At the r2SCAN level, S-doped 4H-SiC (P6₃mc, 1.56% of Si sites substituted, 7.6×10²⁰ cm⁻³) (periodic array of neutral dopants, site beside 4 C (hexagonal), at the undoped r2SCAN lattice, lowest competing form, moved to the site beside 4 C (quasi-cubic), site symmetry m) (remark: not checked against measurements) shows an energy relative to the preferred form with site symmetry m of 0.00 eV, an avg. NN bond length at the S atom of 1.992 Å, a shortest bond length around S of 1.808 Å, a longest S nearest-neighbor bond length of 2.539 Å and a magnitude of the S off-centring from the lattice site of 0.24 Å.